Computed values

compound & space group & system & method & remark & formation energy with Fermi level at valence band top (charge +1) [eV] & formation energy with Fermi level in mid gap [eV] \\
\hline
tetragonal Zn$_2$SnO$_4$ & P4$_1$22, #91 & La$_{\mathrm{Zn}}$, on the 4c site with 4 O neighbours at a mean 1.99 Å, in the growth that favours it most, with chemical potentials relative to the elements of -5.63 eV for La and -0.48 eV for Zn & r2SCAN with HSE06 band edges & not converged with the cell's size; not checked against measurements & -1.43 & 0.20 \\